Simulation summary

When In₂GaAlAs₄ (indium gallium aluminum arsenide) (Cm, No. 8) is calculated with DFT (r2SCAN), the E_form is -0.44 eV/atom.

When VPd₂ intermetallic (Immm, No. 71) is calculated with DFT (PBEsol), the E_form is -0.31 eV/atom.

When BeHgSiGeAs₄ (I4̄, No. 82) ((1,1) superlattice) is calculated with hybrid DFT (HSE06), the E_form is -0.14 eV/atom.

When Ta₄VWMn₂ intermetallic (P4/mmm, No. 123) ((1,1) superlattice) is calculated with DFT-LDA (remark: doubtful: it includes the strain energy of another functional's geometry), the E_form is -0.11 eV/atom.

When Rb₂SrCaAs₂ (rubidium strontium calcium arsenide) (P4̄m2, No. 115) is calculated with DFT (PBEsol), the E_form is -0.80 eV/atom.

We ran hybrid DFT (HSE06) on CsKCAs2 (C2/m) (4 + 4 superlattice) and found that its E_form is -0.01 eV/atom.

When Hg₄SrAs₂ (mercury strontium arsenide) (R3̄m, No. 166) is calculated with DFT (PBEsol), the E_form is -0.22 eV/atom.

We ran TPSS on Hf₂AuIn intermetallic (I4/mmm, No. 139) (remark: doubtful: it includes the strain energy of another functional's geometry) and found that its E_form is -0.32 eV/atom.

We ran DFT (PBEsol) on Sc₃CuPt intermetallic (P2/m, No. 10) ((1,1) superlattice) and found that its E_form is -0.56 eV/atom.

We ran DFT (PBEsol) on NdPt₂Si₂ (neodymium platinum silicide) (I4/mmm, No. 139) and found that its E_form is -1.04 eV/atom.

We ran PET-OMat-S (machine-learned potential) on MnPd₂Pt₂Ni₃ intermetallic (P4/nmm, No. 129) ((2,2) superlattice) and found that its E_form is -0.14 eV/atom.

When BaSe₂Te (P4̄2₁m, No. 113) is calculated with DFT (r2SCAN), the E_form is -1.25 eV/atom.

When CrMnO₄ (chromium manganese oxide) (Cmcm, No. 63) is calculated with DFT (PBEsol) (remark: not the ground state), the E_form is -1.75 eV/atom.

We ran MACE-MPA-0+D3(BJ) (machine-learned potential) on SnSiO₄ (I4₁/a, No. 88) and found that its E_form is -2.32 eV/atom.

When Fe₂PtPdGe₂ (iron platinum palladium germanide) (P4mm, No. 99) is calculated with WC, the E_form is -0.26 eV/atom.

When BaCo₂Ga₂ intermetallic (I4/mmm, No. 139) is calculated with PET-OMat-S (machine-learned potential), the E_form is -0.15 eV/atom.

When Nb2Co4AlGa (P4/mmm) (1 + 1 superlattice) is calculated with SCAN, the E_form is -0.53 eV/atom.

We ran BLYP on LaTaO₄ (lanthanum tantalum oxide) (P2/c, No. 13) (remark: doubtful: it includes the strain energy of another functional's geometry) and found that its E_form is -3.53 eV/atom.

When BaSrO₈ (barium strontium oxide) (P2/m, No. 10) ((1,1) superlattice) is calculated with SevenNet-0 (machine-learned potential) (remark: doubtful: it relaxed to a cell whose proportions differ from the given one's by over 8%), the E_form is -1.10 eV/atom.

We ran SevenNet-l3i5 (machine-learned potential) on VAu₂ intermetallic (Immm, No. 71) (remark: doubtful: it relaxed to a cell whose proportions differ from the given one's by over 8%) and found that its E_form is 0.01 eV/atom.

When VWNi₈ intermetallic (Pmmm, No. 47) ((1,1) superlattice) is calculated with DFT (PBEsol), the E_form is -0.07 eV/atom.

We ran r2SCAN+SOC on Hf₂HgN (hafnium mercury nitride) (P6₃/mmc, No. 194) and found that its E_form is -1.11 eV/atom.

We ran hybrid DFT (HSE06) on Li₂Lu₂Pd₂SiGe (R3m, No. 160) ((2,2) superlattice) and found that its E_form is -0.82 eV/atom.

When TaFe2Pt (P4/mmm) is calculated with DFT (r2SCAN) (remark: doubtful: it includes the strain energy of another functional's geometry), the E_form is -0.20 eV/atom.